## rhombohedral GaInZnO$_{4}$ (R3m), N$_{O}$ defect, ordered model, O site with 3 Ga and 1 Zn neighbors, q = -1, defect density 1e20 cm⁻³, without phonon-carrier scattering
PBEsol (partly with r2SCAN force constants) + T-matrix and Boltzmann transport results
remark: the same calculation in r2SCAN missed its lab check on dopants that give free carriers; the defect's scattering is probably a little low; the real, disordered material conducts heat much less well
mean phonon-defect scattering rate from the force-constant change alone (1.5 THz): 0.46 ns⁻¹

## orthorhombic HfO$_{2}$ (Pca2$_{1}$), (La$_{Hf}$ + La$_{Hf}$) complex, charge -1, spin 1/2, about C1 symmetry, nucleus: Hf with 7 O at 2.10 to 2.15 Å, 2.13 Å from the atom with the most spin
HSE results
remark: this charge is never the stable one; the defect's images may have set the spin's place; the electron may be partly the host's own
net spin on the atom (in its Voronoi cell): -0.007 electrons
net p spin on the atom (in its PAW sphere): -0.001 electrons
net d spin on the atom (in its PAW sphere): -0.006 electrons

## amorphous Ga-Zn oxide (Ga:Zn = 1:2), O atom (neighbours Ga at 1.85 Å (which has 4 O), Ga at 1.91 Å (3 O), Zn at 1.94 Å (4 O); 3.21 Å from the defect) at an O vacancy (charge 0; the missing O was bonded to 3 Ga; nearest metals Ga at 1.4 Å, Ga at 1.7 Å, Ga at 2.4 Å, Zn at 3.4 Å and Zn at 3.7 Å)
HSE06 ΔSCF on r2SCAN geometries results
remark: not checked against measurements; a learned potential made the glass; includes a lasting rearrangement of the glass
core-level O 1s binding-energy shift (relative to its element's mean in the defect-free film): 0.04 eV

## H/Si(100)-(2×1) (1 H per dimer atom, then H → Br at 3.4 nm⁻²), recoil ejection of SiBr from the surface, whole SiBr group kicked along the outward surface normal, 3 Si–Si bonds to the surface, group's Si atom 2.07 Å below the topmost atom, 1.18 nm² cell, 0 K
HSE06 on r2SCAN geometries results
remark: the same calculation in r2SCAN missed its lab check on differences between elements' cohesive energies
frozen-atom removal energy (to take neutral SiBr far away with every atom frozen): 6.47 eV